DFT results

r2SCAN run on SnPb₃SSe₃ in Pmm2, no. 25, Cl_Se (site 2 of 3), 1 in every 12 substituted (remark: doubtful: the cells may differ in a second way, such as a distortion that only some of them made, so their differences needn't come from the stated change) finished: substitutional energy = -0.37 eV
BEEF-vdW run on Sc₅SbTe₄ in I4/m, no. 87, Br_Te, 1 in every 12 substituted (remark: doubtful: it includes the strain energy of another functional's geometry) finished: substitutional energy = 0.32 eV
r2SCAN run on SrNb2V2O11 in Cm, Sn substituting for V (site 1 of 2), 1 in 4 finished: substitutional energy = 6.60 eV
r2SCAN run on chalcopyrite SnZnSb₂, Be_Zn, 1 in every 8 substituted finished: theoretical largest energy gap near the Fermi level = 0.295 eV, theoretical energy gap between occupied and unoccupied states = 0.295 eV; vs expt.: undoped SnZnSb2 (chalcopyrite, I-42d): band gap = 0.4 eV (298 K)
BLYP run on Ca-Y-Al compound CaY₂Al₉ in R-3m, no. 166, Hf_Ca, 1 in every 4 substituted (remark: doubtful: it includes the strain energy of another functional's geometry) finished: substitutional energy = 1.22 eV
EV93 run on Rb₂CuF₅ (rubidium copper fluoride) in P4/mmm, no. 123, neutral V_Rb, calculated in a cell of 32 atoms finished: theoretical energy gap between occupied and unoccupied states = 0.000 eV
optB88-vdW run on Rh-Ni-Zn compound Rh₂NiZn₃ in P4/mmm, no. 123 finished: mean density of states in a window of roughly ±0.4 eV centred on EF = 0.634 states/eV per atom
LDA run on Hf3Cu4Si2 in P-62m, (10-10) surface, 21.6 Å film finished: mean density of states in a window of roughly ±0.2 eV centred on EF = 0.432 states/eV per atom